DFT results

Li2Ni3RuO8 in C2/m; r2SCAN+U; total magnetic moment per atom: 0.29 μ_B/atom